HSE06 gives a (110)-oriented surface of CoFe (Pm-3m) (4.0 Å film) a magnetic moment of 2.49 μB per atom. LDA predicts that Ta substituting for Nb (site 2 of 2) in Nb2MoSe4Te2 (P3m1) (25% Ta) has a DOS within ~0.4 eV of E_F of 0.661 states/eV per atom. PBEsol gives ordered Mg₀.₅Zn₀.₅S₀.₇₅Te₀.₂₅ (Cm) a ΔH_f of -0.93 eV per atom. PET-MAD-S 1.6 (machine-learned potential) gives ordered Cu₂Mo₁.₅W₀.₅O₇ (P1) an excess enthalpy over a mechanical mixture of P-1 Cu₂Mo₂O₇ and P-1 Cu₂W₂O₇ of -0.106 meV atom⁻¹. r2SCAN+rVV10 gives a (010)-oriented surface of Sr₂ZrO₄ (Pbam) (10.2 Å film) an ionization energy of 4.59 eV. MS1 predicts that a (111)-oriented surface of Ir₃Rh (Pm-3m) (8.8 Å film) (remark: doubtful: it includes the strain energy of another functional's geometry) has a γ_surf of 2.59 J m-2. r2SCAN gives neutral N in an interstitial position (Nᵢ) in Ti₃Si₂ (P4/mbm) (30-atom cell) a maximum displacement of a host atom from its unrelaxed position of 0.214 Å. sX-LDA predicts that cinnabar-type mercury selenide (P3₂21) has a calculated largest energy gap near the Fermi level of 1.127 eV and a calculated electronic gap between occupied and empty levels of 1.127 eV. When HgSe (F-43m) is measured, the band gap is 0.0 eV (zero-gap material). PBEsol gives a (100)-oriented surface of TiSiC₂ (P-4m2) (11.1 Å film) a calculated direct band gap of 0.492 eV. r2SCAN gives MgPd₅Ga₂ (Fmmm) a lattice parameter a of 5.814 Å, a b of 5.817 Å, a unit-cell parameter c of 14.07 Å, a density ρ of 9.711 g/cm³, a mean NN distance of 2.636 Å and a Ga–neighbour distance averaged over the 12 closest atoms of 2.696 Å. PET-MAD-S 1.6 (machine-learned potential) gives Pt₂Ag₃ (R-3m) a bulk modulus B of 142 GPa. PBEsol predicts that CaMnNiP₂ (I-4m2) has a ΔH_f of -0.87 eV per atom. HISS gives a sheet of Ga2S3 (Cmc21) (1 layer) (remark: doubtful) a conduction-band effective mass of 0.64 m_e. PET-OMat-S (machine-learned potential) gives Zr3CoRuSn3 (P-62c) a Voigt–Reuss–Hill shear modulus of 51.66 GPa, a Young's modulus (Voigt–Reuss–Hill average) of 134.7 GPa, an ω_max(Γ) of the simulation cell of 217.3 cm-1, an excess enthalpy over a mechanical mixture of P-62m Zr₃Co₂Sn₃ and P-62m Zr₃Ru₂Sn₃ of 2.266 meV atom⁻¹, a ν (Hill average) of 0.303 and an aggregate compressional wave velocity V_P of 4.708 km s⁻¹. HSE06 predicts that the (110) surface of Hf4MoPd (P4/mmm) (7.0 Å film) has a calculated electronic band gap of 0.00 eV. PET-OMat-S (machine-learned potential) gives ZrMoWO₈ (Cm) a bulk modulus B of 34 GPa.